## tetragonal FrLiWO<sub>4</sub> [I-4, tetragonal]
r2SCAN+U results
field gradient Vzz (W): 0.086 ×10²¹ V/m²
field gradient's asymmetry (W): 0.00
field gradient Vzz (O): 1.10 ×10²¹ V/m²
field gradient's asymmetry (O): 0.14
quadrupole coupling size (O): 0.680 MHz
highest NQR line (O): 0.203 MHz

## orthorhombic HfZrP<sub>2</sub>S<sub>2</sub> [Imm2, orthorhombic]
DFT-r2SCAN results
field gradient Vzz (Hf): -4.96 ×10²¹ V/m²
field gradient's asymmetry (Hf): 0.09
quadrupole coupling size (Hf): 404 MHz
highest NQR line (Hf): 86.6 MHz
field gradient Vzz (Zr): -1.98 ×10²¹ V/m²
field gradient's asymmetry (Zr): 0.31

## Sc3Sb2O2 [C2/m]
DFT-r2SCAN results
field gradient Vzz (Sb): 27.3 ×10²¹ V/m²
field gradient's asymmetry (Sb): 0.48
quadrupole coupling size (Sb): 358 MHz
highest NQR line (Sb): 103 MHz
field gradient Vzz (O): -1.01 ×10²¹ V/m²
field gradient's asymmetry (O): 0.67

## orthorhombic La<sub>3</sub>Ru<sub>2</sub>Ga<sub>7</sub> [Cmmm, orthorhombic]
DFT-r2SCAN results
field gradient Vzz (Ru): 0.85 ×10²¹ V/m²
field gradient's asymmetry (Ru): 0.15
quadrupole coupling size (Ru): 9.46 MHz
highest NQR line (Ru): 2.83 MHz

## tetragonal Ti<sub>2</sub>Pt<sub>2</sub>InBi [I-42d, tetragonal]
DFT-r2SCAN results
field gradient Vzz (Ti): -1.90 ×10²¹ V/m²
field gradient's asymmetry (Ti): 0.93
quadrupole coupling size (Ti): 11.4 MHz
highest NQR line (Ti): 2.21 MHz
field gradient Vzz (In): -1.19 ×10²¹ V/m²
field gradient's asymmetry (In): 0.00

## triclinic C<sub>7</sub>H<sub>6</sub>BFO<sub>2</sub> [P-1, triclinic]
r2SCAN+rVV10 results
field gradient Vzz (B): 2.84 ×10²¹ V/m²
field gradient's asymmetry (B): 0.59
quadrupole coupling size (B): 2.79 MHz
highest NQR line (B): 1.47 MHz
field gradient Vzz (F): 27.1 ×10²¹ V/m²
field gradient's asymmetry (F): 0.19

## LiCu2AsSe4 [I-42m]
DFT-r2SCAN results
field gradient Vzz (Li): 0.09 ×10²¹ V/m²
field gradient's asymmetry (Li): 0.00
quadrupole coupling size (Li): 0.087 MHz
highest NQR line (Li): 0.044 MHz
field gradient Vzz (Cu): -0.59 ×10²¹ V/m²
field gradient's asymmetry (Cu): 0.00

## orthorhombic BaCoP [Cmce, orthorhombic]
DFT-r2SCAN results
field gradient Vzz (Ba): -5.24 ×10²¹ V/m²
field gradient's asymmetry (Ba): 0.18
quadrupole coupling size (Ba): 29.9 MHz
highest NQR line (Ba): 15.0 MHz
field gradient Vzz (Co): -9.20 ×10²¹ V/m²
field gradient's asymmetry (Co): 0.50